First-principles data

Q: What does r2SCAN+rVV10 give for CeP2O6F2 (P-3m1)?
A: The O NQCC (absolute value) is 5.48 MHz, the highest nuclear quadrupole resonance frequency of oxygen is 1.64 MHz, the electric field gradient V_zz at F is 17.2 ×10²¹ V/m² and the EFG asymmetry parameter η at the F site is 0.00.